{"formula": "Ti8Nb(110) surface", "sg": "I4/mmm, No. 139", "case": "12.3 Å film", "xc": "DFT-r2SCAN", "surface energy [J/m²]": 1.8}
{"formula": "Al(110) surface", "sg": "I4/mmm, No. 139", "case": "4.0 Å film", "xc": "DFT-r2SCAN", "remark": "doubtful: it includes the strain energy of another functional's geometry", "surface energy [J/m²]": 1.2, "expt.": "Al (Fm-3m): mean surface energy 1.14 J/m² (at 23-32% of melting temperature, possibly oxidized surface, void annealing)"}
{"formula": "HfZrNb2N4(11-20) surface", "sg": "P3m1, No. 156", "case": "7.6 Å film", "xc": "DFT-PBEsol", "surface energy [J/m²]": 2.7}
{"formula": "MoIr(110) surface", "sg": "P4/mmm, No. 123", "case": "9.7 Å film", "xc": "DFT-PBEsol", "surface energy [J/m²]": 3.6}
{"formula": "RaN2(010) surface", "sg": "C2/c, No. 15", "case": "6.7 Å film", "xc": "DFT-r2SCAN", "surface energy [J/m²]": 0.6}
{"formula": "Ta2RuN3(10-10) surface", "sg": "P-62m, No. 189", "case": "4.4 Å film", "xc": "r²SCAN+SOC", "surface energy [J/m²]": 3.3}
{"formula": "Sc6GeS5", "sg": "C2/m", "case": "(010) surface, 5.5 Å film", "xc": "HSE12s", "remark": "doubtful: it includes the strain energy of another functional's geometry", "surface energy [J/m²]": 1.1}
{"formula": "MgZn4Se4Te(010) surface", "sg": "Cm, No. 8", "case": "8.2 Å film", "xc": "DFT-r2SCAN", "surface energy [J/m²]": 0.4}
{"formula": "HfTi2Ga2(100) surface", "sg": "P4/mbm, No. 127", "case": "7.2 Å film", "xc": "DFT-r2SCAN", "surface energy [J/m²]": 2.2}
{"formula": "TiPd2Au4", "sg": "C2/m", "case": "(100) surface, 9.0 Å film", "xc": "PET-OMAD-S (machine-learned potential)", "surface energy [J/m²]": 1.6}
{"formula": "Hf5Ru4Co(101) surface", "sg": "P4/mmm, No. 123", "case": "12.5 Å film", "xc": "PET-OMat-S (machine-learned potential)", "surface energy [J/m²]": 2.4}
{"formula": "CsLaTe2(11-20) surface", "sg": "R3m, No. 160", "case": "11.7 Å film", "xc": "DFT-r2SCAN", "surface energy [J/m²]": 0.4}
{"formula": "Mg3La3PdAu2(10-10) surface", "sg": "P-62m, No. 189", "case": "6.7 Å film", "xc": "MACE-MPA-0 (machine-learned potential)", "surface energy [J/m²]": 0.8}
{"formula": "PbSnO3", "sg": "C2/m", "case": "(100) surface, 12.5 Å film", "xc": "DFT-PBEsol", "surface energy [J/m²]": 0.3}
{"formula": "MgCu2Se2(11-20) surface", "sg": "R-3m, No. 166", "case": "7.8 Å film", "xc": "DFT-r2SCAN", "surface energy [J/m²]": 0.5}
{"formula": "Mg13Mn(100) surface", "sg": "C2/m, No. 12", "case": "12.3 Å film", "xc": "DFT-r2SCAN", "remark": "not the ground state", "surface energy [J/m²]": 0.7}
{"formula": "VCr2Mn(110) surface", "sg": "F-43m, No. 216", "case": "8.0 Å film", "xc": "DFT-r2SCAN", "remark": "doubtful: the run may have ended in a false, metastable or unconverged electronic or spin state", "surface energy [J/m²]": 3.2}
{"formula": "TaPt2Ni(100) surface", "sg": "Pmmn, No. 59", "case": "6.6 Å film", "xc": "DFT-r2SCAN", "surface energy [J/m²]": 2.2}
{"formula": "V3Ag2", "sg": "I4/mmm", "case": "(110) surface, 6.4 Å film", "xc": "HISS", "remark": "doubtful: it includes the strain energy of another functional's geometry", "surface energy [J/m²]": 1.8}
{"formula": "MgCdS2(010) surface", "sg": "Pna21, No. 33", "case": "4.1 Å film", "xc": "HSE12", "remark": "doubtful: it includes the strain energy of another functional's geometry", "surface energy [J/m²]": 0.4}
{"formula": "Al3As2Sb", "sg": "Pmn21", "case": "(010) surface, 12.4 Å film", "xc": "DFT-r2SCAN", "surface energy [J/m²]": 0.7}
{"formula": "Nb2NiGe2", "sg": "C2/m", "case": "(100) surface, 12.8 Å film", "xc": "PET-OMat-S (machine-learned potential)", "surface energy [J/m²]": 1.6}
{"formula": "TiVAl2(110) surface", "sg": "P4/mmm, No. 123", "case": "7.7 Å film", "xc": "DFT (LDA)", "remark": "doubtful: it includes the strain energy of another functional's geometry", "surface energy [J/m²]": 2.1}
{"formula": "W2Al5(100) surface", "sg": "P4/mbm, No. 127", "case": "18.2 Å film", "xc": "WC", "remark": "doubtful: it includes the strain energy of another functional's geometry", "surface energy [J/m²]": 2.2}